formula & system & theory & remark & result \\
\hline
dissociation of Ta((CH3)3CNH)(NH3)* into Ta(NH3)* and (CH3)3CNH* on N-terminated ε-TaN(10-11) & - & optB88-vdW//rev-vdW-DF2 & the same calculation in rev-vdW-DF2 missed its lab check & barrier height from the adsorbed reactant to the transition state 0.90 eV \\
As in place of one Si atom 5.1 Å below the Si-terminated C49-TiSi2(021) surface & axes a < c < b & BEEF-vdW on rescaled rev-vdW-DF2 geometries & the same calculation in rev-vdW-DF2 missed its lab check on pure metals; the real surface would probably be partly covered by its own adatoms & E_form(As_Si) with respect to AsH3(g) − 3/2 H2(g) and solid Si -0.31 eV \\
Al6 cluster on Ir(111) & minimum-energy configuration found, non-reacted with the surface & GGA-PBEsol & the same calculation in r2SCAN+rVV10 missed its lab check; a larger cell may hold a lower, longer shape & dissociation energy for loss of one atom as an isolated adatom 0.50 eV \\
initially bare NiAl(110), after adsorbing 13.0 Cl per nm² & 0.92 nm² cell & r²SCAN+rVV10 & a rebuilt layer, which a real surface needn't reach & mean QTAIM (Bader) atomic charge in the starting surface, surface Al subsequently bonded to 1 added Cl 1.51 e; post-modification mean Bader charge of surface Al bound to 1 added Cl 1.89 e; mean interatomic distance, prior to modification, along the Al–Ni back bonds that stay intact, for surface Al binding 1 added Cl 2.509 Å; dbb(Al–Ni), mean over intact back bonds, after modification, surface Al bonded to 1 added Cl 2.488 Å \\
SiH2Cl2(ads) on CoSi2(111) (Si-term., 6.3 CH2CHCH2/nm² preadsorbed) & lateral cell area: 1.12 nm² & RPBE//rev-vdW-DF2 & the same calculation in rev-vdW-DF2 missed its lab check on clean surfaces; the surface itself rearranges; the search may have missed a lower arrangement of the layer & adsorbate binding energy (negative = attractive) 0.17 eV; shift in adsorption energy vs. the clean surface (positive if weaker) -0.02 eV \\
bare Cu(111) slab & reaction C2H5O* → C2H4O + H* at a full inhibitor layer of ethanol (bound by EtOH → C2H5O* + ½ H2; 4.7 per nm²), slab cell with a surface area of 1.48 nm² & optB88-vdW//r²SCAN+rVV10 & r2SCAN+rVV10 missed its lab check on layers' densities and losses & Ea 1.06 eV; E_rxn, adsorbed final state 0.69 eV; ΔE_rxn to the separated products 1.08 eV; reaction energy for desorption of the gaseous product 0.39 eV \\
Si3H8* + Cl* → SiH3SiH2SiH2* + HCl* on the Si-terminated IrSi(011) surface (b < a < c) & - & harmonic transition-state theory on rev-vdW-DF2 & this method missed its lab check on barriers; only an estimate, as no saddle converged; further bonds break past the saddle & log10 of the forward rate constant in s⁻¹ at 200 °C, per site at unit coverages 9.0; log10 of the forward rate constant in s⁻¹ at 300 °C, per site at unit coverages 9.5; log10 of the forward rate constant in s⁻¹ at 400 °C, per site at unit coverages 9.8 \\
ZrO2(-111) (monoclinic, fluorinated surface, 18.0 F/nm²) & reaction Zr(hfac)2* + 2 F* → Zr vacancy + ZrF2(hfac)2(g) at a top Zr atom (originally bonded to already come out onto the surface, 6.4 Å from its site, and has 6 F), restructured surface, 1.33 nm² supercell & rev-vdW-DF2//r²SCAN+rVV10 & not checked against measurements; crowded by its periodic images; the surface has many rebuilt forms, and lower ones may exist; the surface is metastable, as it has a lower form & etch product desorption energy 2.45 eV \\
hydrogen-terminated Si(001)-2×1 surface & reaction H* + H* → H2(g) (recombinative desorption) at neighbouring atoms of two dimers in one row (Ge-H and Ge-H), lateral cell area of 2.36 nm² & HSE06-D3(BJ)//r²SCAN+rVV10 & not checked against measurements & reaction energy to the separated products 1.77 eV; surface reaction energy excluding product desorption 1.68 eV; energy cost of desorbing the gaseous product from the surface 0.09 eV \\
gas-phase reaction Ga(Me-amd) → Ga + Me-amd & Me-amd: N,N'-dimethylacetamidinato & CCSD(T)//PBE0-D3(BJ) & not checked against measurements; the program warned about an electronic state & reaction enthalpy for bond cleavage at 298 K 371.6 kJ/mol \\
CH3C* dissociation to CH2C* + H* at the (111) surface of molybdenum & - & RPBE//rev-vdW-DF2 & not checked against measurements & ΔEr (each adsorbed species calculated separately) -0.29 eV \\
gas-phase dissociative ionization e⁻ + TaCl2(OEt) → TaCl2⁺ + OEt + 2 e⁻ & - & CCSD(T)//ωB97X-D3(BJ) & not checked against measurements; a structure keeps a stray imaginary mode & 0 K thermochemical limit for the reaction 13.03 eV \\
amorphous In-Ga-Zn oxide (In:Ga:Zn = 4:2:3) & Zn atom (bonded to 4 O; to 5 O without the defect; 2.50 Å from the defect) at interstitial H (charge +1; as a hydroxyl; nearest metals Ga at 2.4 Å, Zn at 2.5 Å, In at 2.5 Å, Zn at 2.7 Å and In at 2.7 Å) & HSE06 on r²SCAN geometries & such values missed their lab check; a learned potential made the glass & ⁶⁷Zn quadrupolar coupling constant C_Q 18.1 MHz \\
amorphous In-Zn oxide (In:Zn = 5:1) & Zn atom (neighbours O at 1.88, 1.98, 1.98 and 2.05 Å; H at 1.75 Å; nearest metal In at 2.91 Å; 1.75 Å from the defect) at interstitial H (charge 0; as H on metal; nearest metals Zn at 1.7 Å, In at 2.1 Å, In at 3.0 Å, In at 3.1 Å and In at 3.2 Å) & HSE06 on r²SCAN geometries & a learned potential made the glass; the structure isn't a minimum in HSE06; the isotropic part lacks core polarization; this form is never the stable one in HSE06 & ⁶⁷Zn Fermi contact coupling constant -77.4 MHz; zinc-67 principal hyperfine parameter A of smallest magnitude -65.4 MHz; principal ⁶⁷Zn hyperfine coupling constant of intermediate magnitude -70.9 MHz; largest-magnitude principal component of the zinc-67 hyperfine interaction -95.9 MHz \\
4H-SiC & Zn(Si), polytype 4H, site Si_h, q = -2, carrier scattering excluded, direction-averaged & HSE06 (partly with r²SCAN force constants) + T-matrix and Boltzmann transport & the same calculation in r2SCAN missed its lab check on dopants that give free carriers; the defect's scattering is probably a little low; from a small supercell, whose images affect the defect strongly & defect concentration giving ΔκL/κL,0 = −10% at 300 K 2.7e+18 cm⁻³; defect concentration giving ΔκL/κL,0 = −50% at 300 K 7.2e+19 cm⁻³ \\
amorphous InGaZnO4 quenched at 270 K/ps & O atom (bonded to 1 In and 3 Zn; 3.82 Å from the defect) at interstitial H (charge -1; as H on metal; nearest metals Ga at 1.8 Å, Zn at 1.8 Å, Zn at 2.0 Å, Ga at 2.7 Å and In at 3.5 Å) & r²SCAN & such values missed their lab check; a learned potential made the glass; usually not the lowest form at this charge & C_Q(¹⁷O) -4.76 MHz; EFG asymmetry parameter η 0.54 \\